{"formula": "Pb₄Sb₂O", "sg": "I4/mmm, No. 139", "xc": "LAK", "remark": "doubtful", "electronic DOS in a window of about ±0.2 eV centered on the Fermi energy [states/eV per atom]": 0.062}
{"formula": "Ge₈SiC", "sg": "Imm2, No. 44", "case": "+1.12% shear strain between [100] and [010]", "xc": "PBE", "electronic DOS in a window of about ±0.2 eV centered on the Fermi energy [states/eV per atom]": 0.106, "strain energy [meV atom⁻¹]": 0.319, "shear component of the stress tensor [GPa]": 0.434}
{"formula": "rock-salt YSb", "case": "at 4 GPa", "lab value": "YSb (cubic, Fm-3m) at ambient pressure: melting point 2310 °C", "xc": "PBEsol", "electronic DOS in a window of about ±0.2 eV centered on the Fermi energy [states/eV per atom]": 0.149, "melting point [K]": 2249, "mean Fermi velocity ⟨vF⟩ [10⁵ m/s]": 7.936}
{"formula": "Re2SSeTe2", "sg": "P3m1", "xc": "r2SCAN", "electronic DOS in a window of about ±0.2 eV centered on the Fermi energy [states/eV per atom]": 0.747}